[r2SCAN+rVV10] unsupported 6-cation-layer ZrO2 (101) slab cleaved from the tetragonal P42/nmc phase, indexed on a 3.6 × 3.6 × 5.2 Å cell, with 2 H2O taken up on each face, doped with 1 Al for Zr and 1 interstitial H per 45 Å² cell, dopants in the outermost cation layer (remark: not checked against measurements; sensitive to the arrangement of H): change in E_vac(dopant side) − E_vac(far side) due to doping = 0.29 eV
[LDA on r2SCAN+rVV10 geometries] free-standing (-111) slab of monoclinic (P21/c) ZrO2 with 6 cation layers, with 2 H2O taken up on each face, doped with 2 La for Zr and 1 O vacancy per 44 Å² cell, dopants in the second cation layer (remark: not checked against measurements; sensitive to the arrangement of H): change in E_vac(dopant side) − E_vac(far side) due to doping = -0.42 eV
[PBEsol on r2SCAN+rVV10 geometries] free-standing (-111) slab of monoclinic (P21/c) ZrO2 with 6 cation layers, with 2 H2O taken up on each face, doped with 2 N for O and 1 O vacancy per 44 Å² cell, dopants in the outermost cation layer (remark: not checked against measurements; sensitive to the arrangement of H): change in E_vac(dopant side) − E_vac(far side) due to doping = -0.82 eV
[r2SCAN on r2SCAN+rVV10 geometries] 7-cation-layer free-standing (0001) slab of hexagonal wurtzite AlN (P63mc), 2×2 cell, with 3 × (OH⁻ added on the positive face and H⁺ added on the negative face), doped with 1 La for Al per 33 Å² cell, dopants in the middle layers (remark: not checked against measurements; sensitive to the arrangement of H; its sign can depend on which middle layer the dopants took): doping-induced change in the vacuum level difference (positive polar surface minus negative polar surface) = -0.24 eV